{"formula": "CuAu-I ordered InGaAs2", "sg": "P-4m2, No. 115", "case": "palladium hopping between interstitial positions, an ordered alloy, path: the lowest for long-range travel within one plane, charge 0", "xc": "HSE06 hybrid DFT", "remark": "not checked against measurements", "migration barrier [eV]": 0.19}
{"formula": "free-standing Hf0.5Zr0.5O2 slab (parent phase: polar orthorhombic Pca21, orientation: (101), cation layers: 8)", "case": "c-axis polarization, alternating hafnium and zirconium planes, HF uptake of 1 per 37 Å² per side", "xc": "r²SCAN+rVV10", "remark": "not checked against measurements; it may have no barrier to the lower form; sensitive to the arrangement of H; only metastable; the k-mesh can miss a band edge", "electron affinity (EA) based on the bulk conduction band edge, on the face with positive polarisation charge [eV]": 2.19, "electron affinity from the bulk CBM at the negative polar surface [eV]": 4.40}
{"formula": "amorphous SiO2 with 4.1 OH per nm²", "case": "etch step (*O)SiF3 + Cl2(g) → *OCl + SiClF3(g) (Cl2 breaking the last Si-O back bond; once the site has reacted with 2 HF), at the Si that starts bonded to F at 1.56, F at 1.57, F at 1.57 and O at 1.60 Å, whose 1.60 Å bond breaks, 1.45 nm² cell", "xc": "r²SCAN+rVV10", "remark": "one patch of a glass that a learned potential made; one site of one small amorphous model; the surface is metastable, as it has a lower form", "zero-point energy correction to the adsorption energy prior to reaction [eV]": 0.01, "zero-point correction ΔE_ZPE to the energy of reaction from isolated reactants to isolated products [eV]": -0.02}
{"formula": "indium zinc oxide (amorphous, 1 In per 1 Zn)", "case": "O atom (neighbours Zn at 1.99 Å (which has 4 O), In at 2.13 Å (5 O), In at 2.14 Å (5 O), In at 2.15 Å (5 O); 2.81 Å from the defect) at an O vacancy (charge +2; the missing O was bonded to 3 In and 1 Zn; nearest metals In at 2.0 Å, Zn at 2.2 Å, In at 2.4 Å, In at 2.5 Å and In at 3.5 Å)", "xc": "r²SCAN with a full core hole", "remark": "such values missed their lab check; a learned potential made the glass", "E_onset(with defect) − E_onset(without defect) for the same atom's O K-edge absorption [eV]": -0.14, "defect-induced shift of the same atom's O K-edge absorption centroid [eV]": -0.01}
{"formula": "aluminum nitride", "case": "tantalum atom occupying an aluminum lattice site, spin-polarized, total moment 2 μB at charge state 0 and 3 μB at charge state -1", "xc": "HISS + one-dimensional multiphonon theory with HSE06 coupling", "remark": "the carrier changes its orbital on the way; from an extrapolated curve; such values missed their lab check badly, and real capture can be far faster", "σn(T = 300 K) for direct multiphonon capture of an electron at a defect of charge 0 [cm²]": 5.3e-14}
{"formula": "gaseous Co(vtms)(CO)(NO)", "case": "name: carbonyl(nitrosyl)(vinyltrimethylsilane)cobalt", "xc": "ωB97M-V//ωB97X-D3(BJ)", "remark": "spin-contaminated", "Co 3d character of the vertically ionized orbital [%]": 89, "Co 4s character of the vertically ionized orbital [%]": 7, "rms radius of the orbital vacated by ionization without geometry relaxation [Å]": 0.9}
{"formula": "zircon-type hafnium silicate", "case": "lanthanum atom occupying a hafnium lattice site next to a boron atom occupying a silicon lattice site, charge-state-specific ground-state geometry", "xc": "r2SCAN meta-GGA", "remark": "the pair may not be bound; not checked against measurements", "transition level ε(-1/-2) measured from the VBM [eV]": 1.11, "pressure coefficient of the energy separation from the VBM up to the (-1/-2) level [meV/GPa]": 8, "pressure derivative of the (-1/-2) level depth below the conduction-band minimum [meV/GPa]": 17}
{"formula": "zinc-blende ZnS", "case": "hydrogen interstitial next to a chlorine atom occupying a sulfur lattice site, charge 0, C2v symmetry, local vibrational mode: the highest of 4, an asymmetric Zn-H-Zn stretch", "xc": "r2SCAN meta-GGA", "remark": "rough, as the stretch pulls hard on its neighbours", "H→D isotope shift of the defect's harmonic vibrational frequency [cm^-1]": -475.2, "ratio of harmonic wavenumbers before and after replacing the H atom in the defect with deuterium": 1.408}
{"formula": "amorphous oxide with a metal composition of In:Ga:Zn = 1:2:1", "case": "In atom (bonded to 5 O at 2.05 to 2.46 Å), defect-free quenched configuration #5", "xc": "r²SCAN with semicore states", "remark": "such values missed their lab check, which had only other elements; a learned potential made the glass", "¹¹⁵In quadrupolar coupling constant C_Q [MHz]": 346}
{"formula": "rutile (titanium dioxide)", "case": "technetium atom occupying a titanium lattice site, spin-polarized, total moment 1 μB at charge state +2 and 2 μB at charge state +1", "xc": "DD-r²SCAN", "remark": "depends on the cell's size; from an extrapolated curve; such barriers missed their lab check, and real ones can be far lower", "classical e⁻ capture barrier (CCD curve crossing, q_initial = +2) [eV]": 0.47}
{"formula": "an Al vacancy near the interface of Al2O3 on Al0.25Ga0.75N(0001)", "case": "6.0 Å into the Al0.25Ga0.75N from interface 1, the Ga face, (0001), of Al0.25Ga0.75N against Al2O3, at a site bonded to 4 N", "xc": "HSE06 hybrid DFT", "remark": "one site in one model; the defect moves or rebonds away from this site; a broken-symmetry spin state; this method missed its lab check", "effective electron correlation energy, U_eff, of the defect in charge state +2 [eV]": 0.12, "effective electron correlation energy, U_eff, of the defect in charge state +1 [eV]": -0.34}
{"formula": "the gas-phase abstraction Al(CH3CH(CH3)O)(CH3)2 + F → Al(CH3C(CH3)O)(CH3)2 + HF", "xc": "r²SCAN-D4//ωB97X-D3(BJ)", "remark": "the same calculation in ωB97M-V missed its lab check on activation energies; the saddle lies below the separated products", "298 K activation enthalpy for the doublet channel measured from the separated-reactant asymptote [kJ mol⁻¹]": -277.1}